DFT results

At the DFT (r2SCAN) level, Rh2Ge on top of β-Ga2O3 (001) shows an interface energy per unit area of 1.76 J m-2.
According to r²SCAN+rVV10, a cubic HfO2 (111) (distorted by relaxation)/1L InSe junction (remark: this method missed its lab check) has a film electronic permittivity (out-of-plane) of 4.77.
According to r²SCAN+rVV10, a tetragonal HfH2 (112)/cubic In2O3 (100) junction has a d_min (film–substrate) of 1.91 Å.
At the HSE06 with spin–orbit coupling level, In0.125Al0.875N/Al0.6875Ga0.3125N grown on GaN(0001) (remark: this method failed a lab check: barrier for holes) shows a VBM of In0.125Al0.875N relative to Al0.6875Ga0.3125N of -0.046 eV.
According to r²SCAN+rVV10 with HSE06 band edges, F-43m AlSb(110) on Fd-3m ZnGa2O4(110) has a VBM of AlSb relative to ZnGa2O4 of 3.71 eV and a CBM of AlSb relative to ZnGa2O4 of 0.84 eV.
At the r²SCAN+rVV10 with HSE06 band edges level, I41/amd Sn(101) on P6322 BaAl2O4(0001) (remark: this method failed a lab check: a barrier's change between two metals on one substrate) shows an n-SBH of 1.07 eV and a p-SBH of 4.56 eV.
According to r²SCAN+rVV10 with HSE06 band edges, I4/m Ti5Se4(110) on Cmcm BaZnOS(010) (remark: this method failed a lab check: a barrier's change between two metals on one substrate) has an n-SBH of 0.55 eV and a p-SBH of 2.83 eV.
At the hybrid DFT (HSE06) level, Ga in place of Ge or Si at the interface of CoSi2(001) on Si0.5Ge0.5(001) (1.62×10¹⁴ per cm²) (remark: another sort of site lies lower; the contact is strongly strained; an idealized interface; the same calculation in r2SCAN failed its lab check) shows an E_rel (Si site, Si0.5Ge0.5 interior, main interface site = 0) of 0.56 eV, an energy on the Si site in the third Si0.5Ge0.5 atomic layer relative to the main interface site of 0.36 eV, an E(Si site, 2nd CoSi2 atomic layer) − E(main interface site) of 0.00 eV and an E_rel (Si site, CoSi2 interior, main interface site = 0) of 0.55 eV.